When the reaction CH3NC(CH3)(O)NCH3* → Me-amd* + O* on Ru(10-15) (Me-amd: N,N'-dimethylacetamidinate) is calculated with rev-vdW-DF2 (remark: not checked against measurements), the energy of reaction with all species adsorbed separately is -1.36 eV. When the reaction Ni(acac)* → Ni* + acac* on Ni(111) (acac: acetylacetonate) is calculated with r2SCAN+rVV10//rev-vdW-DF2 (remark: this method puts whole depositions too far uphill), the energy of reaction with all species adsorbed separately is 0.31 eV. We ran r2SCAN on r2SCAN+rVV10 geometries on the reaction Si-N + NH3 → Si-NH2 + H-N of one molecule with one Si-N bond in hydrogenated amorphous silicon carbonitride (SiCN:H) with 39% H (modelled as Si36N22C28H54) (lowest found in a search over such bonds) (remark: the same calculation in r2SCAN+rVV10 missed its lab check on reaction energies; the glass is a bond-switching model) and found that its energy of reaction from the separated gas molecule and glass, negative when energetically favored is -0.98 eV. When the reaction Si-O + HF → Si-F + H-O of one molecule with one Si-O bond in regular-density glassy SiO2 (structure created by bond switching) (lowest found in a search over such bonds) is calculated with PBE0-D3(BJ) on r2SCAN+rVV10 geometries (remark: the same calculation in r2SCAN+rVV10 missed its lab check on reaction energies; the glass is a bond-switching model), the energy of reaction from the separated gas molecule and glass, negative when energetically favored is -1.15 eV. When the reaction RuCpEt(CO)2 → Ru(C5H5)(CO)2* + Et* (opening one of the surface's Si-Si bonds; RuCpEt(CO)2 = dicarbonyl(cyclopentadienyl)(ethyl)ruthenium) on H-capped silicon (100)-(2×1) surface, one H on each atom of the dimers (1.18 nm² cell) is calculated with optB88-vdW//r2SCAN+rVV10 (remark: not checked against measurements), the adsorbed-product state energy with respect to the isolated reactants is -1.44 eV. When the reaction CH3CH2CH* → CH3CH2C* + H* on Mo(321) is calculated with RPBE//rev-vdW-DF2 (remark: not checked against measurements), the energy of reaction with all species adsorbed separately is -0.67 eV. When the loss of one H atom from adsorbed NH2CH2CH2NH2 to the Al/Ni-terminated NiAl(110) surface, leaving NH2CH2CH2NH* and H* is calculated with rev-vdW-DF2 (remark: not checked against measurements), the energy of reaction with all species adsorbed separately is -0.06 eV. When the reaction HfCp(OMe)3 → Hf(C5H5)(OMe)2* + OMe* (HfCp(OMe)3 = (cyclopentadienyl)trimethoxohafnium) on pristine (100) surface of TiN (1.16 nm² cell) is calculated with optB88-vdW//r2SCAN+rVV10 (remark: not checked against measurements), the adsorbed-product state energy with respect to the isolated reactants is -2.50 eV.